DFT results

Q: What does PBEsol give for the (101) L10 iron platinum surface (P4/mmm) (10.9 Å thick)?
A: The mean distance to the nearest neighbour is 2.619 Å, the distance between the film's outermost nuclei is 8.666 Å and the shortest distance between two atoms is 2.608 Å.

Task: estimate the PBE result for Sn on the Zr site (SnZr) (site 1 of 2) in HfZr4N5 (R-3m) (with 25% tin).
Answer: density of states within about 0.4 eV of the Fermi level 0.215 states/eV per atom